Relaxed structures from a DFT study of these cases:
- a Si dangling bond (backed by two Si and one O) with As in place of the Si near the interface of HfO2/SiO2 on Si(001)
- a Si dangling bond (backed by two Si and one O) near the interface of HfO2/SiO2 on Si(001)

They can include metastable forms and reference structures, such as a clean host or a free molecule. Learned potentials proposed many of the starting structures, and made any amorphous part.

A periodic cell (AsH3Hf33O130Si121, charge +2), relaxed in r2SCAN:
288
Lattice="10.8885 0 0 0 10.8885 0 1.0762 -0.3654 37.9438" pbc="T T T"
O 2.87 2.729 0.183
Si 4.042 3.86 0.245
O 8.313 8.134 0.239
Si 9.469 9.274 0.22
As 4.277 9.55 0.163
Si 2.043 7.078 0.318
Si 1.612 1.714 0.386
Si 7.531 1.81 0.514
Si 7.191 6.984 0.462
Si 9.207 3.594 0.562
Si 0.259 8.145 1.526
Si 2.87 0.02 1.604
Si 5.694 2.787 1.64
Si 8.493 0.034 1.698
Si 3.034 5.475 1.702
Si 5.603 8.223 1.716
Si 0.112 2.76 1.834
Si 8.317 5.389 1.775
Si 4.287 1.382 2.946
Si 1.568 4.163 3.033
Si 9.793 6.797 2.962
Si 1.544 9.524 2.97
Si 7.035 9.581 3.006
Si 6.94 4.111 3.137
Si 4.336 6.819 3.1
Si 9.789 1.304 3.174
Si 8.407 8.171 4.348
Si 5.642 0.035 4.374
Si 2.938 2.743 4.36
Si 8.358 2.716 4.44
Si 0.218 5.49 4.425
Si 2.916 8.196 4.389
Si 5.65 5.478 4.513
Si 0.269 10.84 4.473
Si 4.295 9.552 5.746
Si 1.612 1.376 5.766
Si 6.99 1.367 5.769
Si 4.26 4.089 5.778
Si 9.743 4.098 5.763
Si 1.571 6.843 5.765
Si 7.062 6.842 5.781
Si 9.742 9.502 5.769
Si 8.371 -0.002 7.112
Si 0.223 2.731 7.131
Si 5.642 2.736 7.135
Si 2.917 5.472 7.133
Si 5.669 8.195 7.135
Si 2.957 0.024 7.156
Si 8.396 5.456 7.159
Si 0.207 8.163 7.157
Si 4.318 1.385 8.514
Si 9.722 1.364 8.467
Si 1.569 4.116 8.486
Si 7.005 4.088 8.489
Si 4.302 6.813 8.482
Si 9.746 6.813 8.527
Si 1.575 9.532 8.486
Si 7.033 9.548 8.496
Si 11.061 -0.02 9.836
Si 2.959 2.786 9.847
Si 5.698 0.028 9.874
Si 8.352 2.709 9.86
Si 5.653 5.449 9.871
Si 11.102 5.447 9.887
Si 2.955 8.184 9.861
Si 8.371 8.177 9.887
Si 1.568 1.377 11.075
Si 9.689 4.09 11.194
Si 1.589 6.824 11.214
Si 6.993 6.818 11.228
Si 4.361 9.534 11.196
Si 7.029 1.36 11.289
Si 4.322 4.106 11.277
Si 9.709 9.538 11.268
Si 2.971 0.086 12.426
Si 11.066 2.657 12.452
Si 2.966 5.519 12.617
Si 8.344 5.458 12.602
Si 11.112 8.171 12.594
Si 8.33 -0.041 12.71
Si 5.681 2.73 12.677
Si 5.685 8.185 12.652
Si 1.53 4.05 13.716
Si 1.673 9.599 13.753
Si 4.285 1.312 13.948
Si 9.79 1.319 13.929
Si 9.74 6.814 13.945
Si 7.015 4.117 14.045
Si 4.249 6.926 14.053
Si 7.004 9.485 14.171
Si 2.622 2.529 15.092
Si 10.949 5.185 15.107
Si 0.559 0.176 15.193
Si 8.733 2.955 15.224
Si 5.842 5.767 15.344
Si 3.277 8.777 15.257
Si 5.103 10.411 15.274
Si 8.251 7.846 15.492
O 1.564 1.393 15.598
O 9.853 4.075 15.668
O 7.063 6.765 15.749
H 0.86 5.812 16.179
O 3.043 3.351 16.414
O 8.184 2.167 16.53
O 11.203 10.231 16.571
H 5.392 -0.041 16.668
O 5.088 5.434 16.734
O 2.483 8.643 16.7
O 8.917 8.102 16.96
Si 1.282 9.354 17.574
O 6.474 3.572 17.822
Si 7.844 2.725 18.029
Si 2.58 3.388 17.979
O 10.025 5.91 17.965
O 1.057 3.984 18.072
Si 5.311 4.654 18.139
Si 9.783 7.494 18.22
O 11.223 8.234 18.234
O 2.673 1.891 18.547
O 9.216 3.479 18.489
O 3.825 4.211 18.64
Si 10.492 4.502 18.663
O 1.97 10.267 18.701
O 7.395 1.533 18.985
O 5.961 5.569 19.292
Si 2.073 0.772 19.542
O 8.991 7.733 19.629
O 0.572 1.292 19.887
O 6.662 10.079 19.976
O 10.718 4.769 20.219
Si 7.524 0.552 20.261
O 9.129 0.286 20.39
Si 6.394 5.198 20.819
O 2.948 0.595 20.873
Si 10.382 1.048 21.047
O 7.836 4.533 21.067
Si 9.195 8.003 21.229
Hf 5.995 8.818 21.328
O 5.286 4.165 21.432
O 6.393 6.676 21.502
O 10.378 8.963 21.548
O 7.091 1.207 21.659
O 3.255 5.764 21.655
Hf 9.714 4.476 21.845
O 10.026 2.433 21.885
O 4.143 8.238 21.859
O 9.319 6.594 22.077
O 1.547 7.702 22.139
O 7.863 8.593 22.055
O 2.857 3.148 22.163
Si 3.89 4.374 22.192
O 11.019 0.286 22.328
Si 3.012 7.193 22.36
O 5.377 10.298 22.579
Hf 3.158 1.044 22.799
O 11.295 4.826 23.14
Hf 0.69 9.239 23.111
Hf 7.582 6.657 23.339
O 2.577 9.964 23.278
Hf 6.579 0.857 23.549
O 4.908 1.976 23.589
O 1.586 1.819 23.722
O 3.839 4.612 23.847
O 6.472 5.025 23.811
O 8.861 4.874 23.94
Hf 10.431 1.545 23.955
O 8.407 1.996 24.003
O 3.346 7.22 24.035
O 5.877 7.634 24.026
Hf 4.429 9.206 24.127
Hf 1.846 3.835 24.169
O 11.462 7.834 24.648
Hf 10.431 6.04 24.732
O 10.635 10.608 24.726
O 8.735 7.464 24.787
O 6.215 10.154 24.892
O 3.712 0.347 25.045
Hf 7.502 3.618 25.008
Hf 5.038 5.937 24.976
O 10.997 3.084 25.25
O 1.38 5.487 25.463
O 6.583 1.679 25.55
Hf 4.543 2.214 25.723
O 2.714 3.017 25.893
O 5.587 4.023 25.922
Hf 2.153 7.325 26.001
O 3.713 8.781 26.025
O 6.699 6.279 26.314
O 3.758 6.033 26.502
O 8.601 9.775 26.517
O 9.788 5.997 26.605
Hf 6.817 -0.244 26.756
O 1.451 0.785 26.845
Hf 8.296 7.594 26.78
Hf 10.518 10.429 26.778
O 7.993 3.762 26.902
O 1.274 9.125 26.858
Hf 3.015 10.483 26.894
O 9.92 1.461 27.022
Hf 0.933 2.723 27.145
O 4.684 0.895 27.348
O 6.498 8.813 27.552
Hf 6.504 4.921 27.882
O 9.97 7.945 28.017
O 1.934 6.904 28.062
O 7.262 1.133 28.19
O 10.385 3.916 28.202
O 2.236 3.793 28.314
Hf 8.87 2.498 28.366
O 4.9 3.665 28.441
Hf 3.371 5.477 28.48
O 8.019 6.173 28.544
Hf 9.951 5.858 28.739
O 5.218 6.388 28.842
O 2.766 9.719 28.852
O 10.615 10.337 28.866
Hf 0.831 8.517 28.962
Hf 5.591 1.88 29.189
O 0.919 1.87 29.348
O 7.291 3.471 29.397
Hf 5.767 8.326 29.378
O 5.399 10.476 29.645
O 3.726 1.506 29.901
O 11.061 6.944 30.114
Hf 2.353 2.97 30.19
O 9.267 1.88 30.27
O 2.9 5.119 30.375
O 7.382 8.206 30.364
Hf 3.596 10.359 30.502
Hf 10.893 0.493 30.571
O 9.531 4.66 30.748
O 4.401 8.467 30.883
O 0.929 9.366 30.874
O 5.854 2.489 31.234
Hf 7.924 3.241 31.376
O 1.941 0.862 31.605
O 1.058 3.692 31.653
Si 7.708 8.412 31.93
Si 10.578 4.505 31.957
O 3.505 3.387 32.063
O 7.073 4.923 32.075
Hf 11.16 7.866 32.106
O 9.169 7.855 32.212
O 9.882 0.091 32.273
O 2.392 7.216 32.253
O 7.453 9.96 32.307
Hf 2.513 5.189 32.438
Si 4.83 2.598 32.497
O 7.815 1.72 32.648
O 11.232 5.818 32.622
O 3.214 9.841 32.695
O 6.5 7.593 32.752
Si 8.408 0.25 32.907
O 4.254 1.129 32.91
O 4.722 5.945 32.941
Hf 4.059 7.958 32.93
Si 2.745 0.476 32.983
O 9.773 3.592 33.076
Si 6.372 5.941 33.076
O 5.439 3.318 33.837
O 11.213 8.71 33.92
O 1.925 0.776 34.314
O 2.43 5.195 34.418
O 8.267 0.06 34.54
O 7.184 5.837 34.5
Si 9.984 3.438 34.721
O 3.421 7.625 34.811
O 11.506 2.883 35.096
O 8.799 2.509 35.283
Si 5.112 2.793 35.347
O 9.635 4.906 35.301
O 9.266 7.463 35.258
Si 10.767 8.127 35.335
Si 1.956 1.955 35.425
O 3.488 2.538 35.358
Si 8.485 6.057 35.447
Si 2.45 6.46 35.411
Si 7.811 1.24 35.531
O 6.2 1.575 35.531
O 11.837 6.99 35.762
O 5.437 3.804 36.607
O 10.799 9.224 36.588
O 1.869 1.261 36.906
O 2.893 5.892 36.891
O 8.143 0.77 37.05
O 7.858 6.006 36.962
H 10.8 3.681 37.202
O 4.089 7.942 37.846

A periodic cell (AsH3Hf33O130Si121), relaxed in HSE06:
288
Lattice="10.8885 0 0 0 10.8885 0 1.0762 -0.3654 37.9438" pbc="T T T"
O 2.875 2.703 0.17
O 8.306 8.124 0.228
As 4.266 9.541 0.222
Si 4.04 3.841 0.293
Si 9.464 9.263 0.268
Si 1.62 1.697 0.427
Si 2.036 7.083 0.368
Si 7.184 6.986 0.503
Si 7.518 1.799 0.575
Si 9.185 3.573 0.62
Si 0.248 8.139 1.536
Si 2.858 0.008 1.636
Si 8.488 0.017 1.714
Si 5.681 2.778 1.661
Si 3.028 5.465 1.704
Si 5.596 8.209 1.745
Si 8.301 5.388 1.798
Si 0.114 2.746 1.85
Si 4.281 1.373 2.979
Si 9.786 6.792 2.989
Si 1.53 9.511 3
Si 7.027 9.575 3.036
Si 1.562 4.158 3.056
Si 4.328 6.8 3.126
Si 9.786 1.291 3.193
Si 6.928 4.103 3.161
Si 5.633 0.025 4.384
Si 2.928 2.739 4.363
Si 8.352 2.704 4.434
Si 0.213 5.484 4.428
Si 2.908 8.181 4.39
Si 8.401 8.163 4.353
Si 5.646 5.47 4.527
Si 0.262 10.834 4.485
Si 1.609 1.372 5.777
Si 6.984 1.362 5.776
Si 4.25 4.081 5.79
Si 9.735 4.089 5.766
Si 1.563 6.837 5.777
Si 7.06 6.837 5.795
Si 4.285 9.539 5.756
Si 9.733 9.495 5.781
Si 2.952 0.017 7.147
Si 8.364 -0.005 7.102
Si 0.215 2.726 7.12
Si 5.636 2.729 7.125
Si 2.909 5.467 7.124
Si 5.663 8.189 7.127
Si 8.394 5.448 7.15
Si 11.09 8.156 7.15
Si 4.314 1.379 8.511
Si 9.717 1.36 8.463
Si 1.561 4.112 8.48
Si 6.999 4.082 8.483
Si 4.294 6.807 8.478
Si 9.743 6.806 8.525
Si 1.569 9.527 8.482
Si 7.028 9.546 8.491
Si 11.056 -0.023 9.813
Si 8.347 2.706 9.835
Si 2.954 2.783 9.822
Si 5.647 5.444 9.845
Si 2.95 8.18 9.84
Si 5.694 0.024 9.853
Si 11.098 5.441 9.87
Si 8.366 8.176 9.863
Si 1.561 1.378 11.056
Si 9.683 4.084 11.179
Si 1.585 6.821 11.201
Si 6.986 6.815 11.205
Si 4.354 9.535 11.182
Si 9.706 9.536 11.249
Si 7.026 1.358 11.271
Si 4.316 4.105 11.256
Si 2.968 0.086 12.383
Si 11.059 2.653 12.412
Si 5.676 2.729 12.639
Si 2.966 5.518 12.587
Si 8.338 5.462 12.554
Si 5.68 8.18 12.614
Si 11.109 8.173 12.559
Si 8.329 -0.041 12.677
Si 1.529 4.042 13.685
Si 1.669 9.606 13.725
Si 4.278 1.313 13.912
Si 9.783 1.323 13.907
Si 9.73 6.817 13.911
Si 7.011 4.123 14.006
Si 4.255 6.92 14.033
Si 7.003 9.478 14.134
Si 2.62 2.52 15.044
Si 10.932 5.179 15.043
Si 0.559 0.185 15.139
Si 8.722 2.967 15.165
Si 3.281 8.777 15.199
Si 5.096 10.399 15.212
Si 5.855 5.767 15.296
Si 8.242 7.847 15.446
O 1.564 1.394 15.574
O 9.837 4.083 15.64
O 7.061 6.768 15.742
H 0.827 5.799 16.133
O 3.036 3.335 16.386
O 8.17 2.198 16.496
O 11.208 10.255 16.542
H 5.373 -0.062 16.613
O 5.125 5.405 16.706
O 2.498 8.666 16.668
O 8.912 8.101 16.933
Si 1.292 9.374 17.515
Si 2.579 3.395 17.935
O 6.467 3.544 17.885
Si 7.859 2.725 17.992
O 10.039 5.933 17.98
O 1.062 4 18.066
Si 5.311 4.648 18.11
Si 9.793 7.522 18.178
O 11.23 8.261 18.199
O 9.216 3.496 18.47
O 2.656 1.914 18.55
O 3.821 4.216 18.608
Si 10.495 4.512 18.632
O 1.967 10.275 18.676
O 7.467 1.512 18.958
O 5.94 5.567 19.286
Si 2.059 0.775 19.508
O 9.025 7.767 19.614
O 11.444 1.276 19.882
O 6.66 10.092 19.971
Si 7.528 0.561 20.247
O 10.703 4.745 20.204
O 9.12 0.269 20.447
Si 6.373 5.198 20.803
O 2.926 0.612 20.854
Si 10.385 1.043 21.052
O 7.813 4.546 21.09
Si 9.196 8.001 21.213
Hf 5.992 8.812 21.294
O 5.267 4.177 21.439
O 6.366 6.673 21.497
O 7.065 1.225 21.634
O 10.354 8.959 21.613
O 3.242 5.782 21.672
Hf 9.707 4.479 21.821
O 10.03 2.428 21.893
O 4.148 8.249 21.88
O 7.847 8.569 22.028
O 9.31 6.588 22.059
O 2.843 3.172 22.174
Si 3.878 4.392 22.198
O 1.554 7.726 22.152
O 11.04 0.295 22.333
Si 3.013 7.211 22.374
O 5.413 10.275 22.576
Hf 3.129 1.058 22.769
O 11.27 4.821 23.148
Hf 0.695 9.255 23.129
Hf 7.572 6.651 23.32
O 2.591 9.982 23.278
Hf 6.573 0.866 23.523
O 4.883 1.953 23.572
O 1.58 1.839 23.72
O 6.464 5.028 23.828
Hf 10.432 1.563 23.949
O 3.834 4.623 23.852
O 8.848 4.884 23.942
O 8.401 2.003 24.002
O 3.345 7.233 24.045
O 5.876 7.626 24.043
Hf 4.44 9.215 24.127
Hf 1.837 3.849 24.178
Hf 10.419 6.051 24.728
O 11.456 7.848 24.661
O 10.637 10.633 24.734
O 8.72 7.455 24.78
O 6.216 10.173 24.893
Hf 7.493 3.627 25.017
Hf 5.038 5.938 24.993
O 3.708 0.347 25.07
O 11 3.081 25.26
O 6.568 1.696 25.525
O 1.369 5.503 25.454
Hf 4.531 2.205 25.707
O 2.708 3.024 25.893
O 5.579 4.025 25.933
Hf 2.151 7.333 26.012
O 3.704 8.791 26.026
O 6.692 6.286 26.332
O 3.748 6.043 26.51
O 8.607 9.783 26.52
O 9.782 6.013 26.605
Hf 6.825 -0.228 26.754
Hf 8.298 7.596 26.781
Hf 10.526 10.445 26.79
O 1.456 0.789 26.861
O 7.98 3.77 26.912
O 1.278 9.137 26.874
Hf 3.018 10.486 26.914
O 9.928 1.472 27.047
Hf 0.934 2.727 27.163
O 4.688 0.917 27.349
O 6.504 8.842 27.564
Hf 6.507 4.934 27.901
O 9.972 7.947 28.02
O 1.937 6.915 28.067
O 7.256 1.156 28.181
O 10.382 3.93 28.204
O 2.238 3.8 28.323
Hf 8.869 2.513 28.383
O 4.906 3.698 28.474
Hf 3.375 5.484 28.496
O 8.023 6.188 28.548
Hf 9.955 5.874 28.746
O 5.214 6.415 28.848
O 2.771 9.73 28.875
O 10.62 10.341 28.869
Hf 0.83 8.525 28.977
Hf 5.591 1.895 29.205
O 0.919 1.884 29.364
O 7.295 3.48 29.413
Hf 5.768 8.352 29.394
O 5.401 10.503 29.652
O 3.726 1.524 29.902
O 11.062 6.95 30.112
Hf 2.353 2.987 30.207
O 9.263 1.88 30.269
O 2.891 5.12 30.379
O 7.376 8.231 30.381
Hf 3.605 10.383 30.527
Hf 10.891 0.498 30.584
O 9.544 4.652 30.772
O 4.416 8.501 30.9
O 0.905 9.37 30.884
O 5.856 2.5 31.249
Hf 7.928 3.251 31.402
O 1.941 0.86 31.609
O 1.069 3.697 31.675
Si 7.718 8.421 31.945
Si 10.588 4.503 31.984
O 3.517 3.403 32.063
O 7.075 4.929 32.098
Hf 11.166 7.874 32.142
O 9.177 7.859 32.197
O 9.883 0.107 32.279
O 2.406 7.225 32.259
O 7.471 9.964 32.329
Si 4.83 2.605 32.517
Hf 2.524 5.2 32.467
O 7.825 1.72 32.639
O 11.248 5.824 32.62
O 3.21 9.851 32.7
O 6.517 7.599 32.764
Si 8.418 0.259 32.932
O 4.245 1.129 32.882
Si 2.738 0.483 32.997
O 4.739 5.966 32.954
Hf 4.063 7.968 32.963
O 9.792 3.6 33.104
Si 6.386 5.951 33.105
O 5.429 3.307 33.859
O 11.187 8.714 33.939
O 1.921 0.786 34.319
O 2.449 5.225 34.427
O 7.193 5.848 34.518
O 8.273 0.074 34.554
Si 9.996 3.439 34.761
O 3.424 7.639 34.816
O 11.517 2.881 35.115
O 3.491 2.522 35.35
O 8.805 2.503 35.277
O 9.629 4.905 35.319
O 9.268 7.456 35.259
Si 5.114 2.784 35.385
Si 2.459 6.476 35.448
Si 10.759 8.136 35.372
O 6.209 1.569 35.523
Si 1.962 1.943 35.464
Si 8.485 6.061 35.491
Si 7.82 1.242 35.57
O 11.839 6.995 35.74
O 5.436 3.782 36.634
O 10.798 9.213 36.618
O 1.886 1.238 36.921
O 2.89 5.916 36.911
O 7.853 6.012 36.986
O 8.152 0.79 37.074
H 10.737 3.631 37.234
O 4.084 7.937 37.861
